Task: estimate the PBEsol ΔSCF on r²SCAN+rVV10 geometries result for a C atom (in C10H14CuO4; bonded to H, 2 C and Cu) of the adsorbed product of the step Cu(acac)2 → Cu(acac)* + acac* on adsorbate-free Cu(111) (surface concentration Γ = 1.14 nm⁻²) (remark: not checked against measurements; the product may have lower forms).
Answer: C 1s BE shift from C with 4 bonded H neighbors in CH<sub>4</sub> vapor (WF of the adsorbate-free surface added) -1.76 eV